We ran PBEsol on Y replacing Nb in hexagonal NbAu2 (space group No. 191) (sublattice concentration 1/9) (remark: doubtful) and found that its substitution energy is -1.71 eV.
We ran PBEsol on Ag substituting for Mn (next to 12 Ni) in Mn2CoNi5 (space group P4/mmm) (1 in 8) and found that its substitution energy is 1.47 eV.
We ran r2SCAN on P substituting for S (site 1 of 3) in HfSnS3Se (space group Imm2) (1 in 12) and found that its substitution energy is 2.70 eV.
We ran r2SCAN on Hf substituting for V in a sheet of V2CdBr6 (1 in 10) (remark: doubtful) and found that its substitution energy is 1.22 eV.
We ran optB86b-vdW on W substituting for In in InTe (space group Fm-3m) (1 in 16) (remark: doubtful: it includes the strain energy of another functional's geometry) and found that its substitution energy is 2.02 eV.
We ran HSE06 on Pb replacing Al in MoSi2-type Au2Al (sublattice concentration 1/9) and found that its substitution energy is 2.24 eV.
When Sb replacing Bi in a sheet of Pd5BiSe2 (sublattice concentration 1/4) is calculated with optB88-vdW (remark: doubtful: it includes the strain energy of another functional's geometry), the substitution energy is -0.39 eV.
We ran r2SCAN+rVV10 on Sn replacing Pb in pyrite-type plumbic oxide (sublattice concentration 1/16) and found that its substitution energy is -2.49 eV.
When Sn replacing In (next to 2 Sb and 4 Se) in tetragonal In2SbSe (space group No. 123) (sublattice concentration 1/16) is calculated with PET-MAD-S 1.6 (machine-learned potential), the substitution energy is 0.33 eV.
When Ti replacing Mn in cubic TaMn4Rh (space group No. 216) (sublattice concentration 1/16) is calculated with HSE06 (remark: doubtful: the cells may differ in a second way, such as a distortion that only some of them made, so their differences needn't come from the stated change), the substitution energy is -2.78 eV.
When Co substituting for Rh in RhAs3 (space group Im-3) (1 in 8) is calculated with PBEsol, the substitution energy is 0.54 eV.
We ran r2SCAN on Sn replacing Bi in tetragonal AgBiF4 (space group No. 109) (sublattice concentration 1/4) and found that its substitution energy is 0.51 eV.
We ran r2SCAN+rVV10 on As substituting for Sn in a sheet of TiNiSnS3 (1 in 6) and found that its substitution energy is -0.09 eV.
When Pt replacing Si (10-fold site) in orthorhombic pentatantalum trisilicide (Ta5Si3) (space group No. 69) (sublattice concentration 1/12) is calculated with r2SCAN (remark: doubtful), the substitution energy is 0.16 eV.
When S replacing Se in rhombohedral AgCu8Se6 (space group No. 148) (sublattice concentration 1/12) is calculated with PBEsol (remark: doubtful: the cells may differ in a second way, such as a distortion that only some of them made, so their differences needn't come from the stated change), the substitution energy is -0.12 eV.
We ran SevenNet-l3i5 (machine-learned potential) on P substituting for O (site 1 of 2) in Mg2ScNbO6 (space group R3) (1 in 24) and found that its substitution energy is 6.71 eV.
We ran r2SCAN on Pt substituting for Ge in orthorhombic Cu2GeSe3 (space group Imm2) (1 in 5) and found that its substitution energy is 0.71 eV.
When Se replacing Cl in monoclinic ordered Ba2AsCl0.5I0.5 (space group No. 10) (sublattice concentration 1/4) is calculated with AM05 (remark: doubtful: it includes the strain energy of another functional's geometry), the substitution energy is 1.42 eV.
We ran LDA on Sn replacing Ti in tetragonal titanium disulphide (TiS2) (space group No. 141) (sublattice concentration 1/8) (remark: doubtful: it includes the strain energy of another functional's geometry) and found that its substitution energy is 3.52 eV.
When Nb replacing Zr (site 3 of 3) in orthorhombic ordered Hf0.5Zr1.5CN (space group No. 25) (sublattice concentration 1/12) is calculated with OFR2 (remark: doubtful: it includes the strain energy of another functional's geometry), the substitution energy is 1.04 eV.
We ran PBEsol on C substituting for B in TiMoB4 (space group P6/mmm) (1 in 16) and found that its substitution energy is 2.09 eV.
We ran r2SCAN+rVV10 on Ag replacing Ru in orthorhombic Ta2RuCo5 (space group No. 65) (sublattice concentration 1/4) and found that its substitution energy is 1.48 eV.
We ran SevenNet-l3i5 (machine-learned potential) on Re substituting for Bi in rhombohedral Bi2Se3 (space group R-3m) (1 in 14) (remark: doubtful: it includes the strain energy of another functional's geometry) and found that its substitution energy is 1.63 eV.
When Mn replacing Sn in orthorhombic dicalcium stannate (Ca2SnO4) (space group No. 55) (sublattice concentration 1/8) is calculated with r2SCAN+rVV10, the substitution energy is -0.01 eV.